compound & symmetry & theory & computed direct gap Eg,dir [eV] & lab value \\
\hline
ferroelectric LiNbO3 & R3c & DFT-PBE & 3.558 & smallest direct gap = 4.0 eV (single crystal, 298 K, direct transition) \\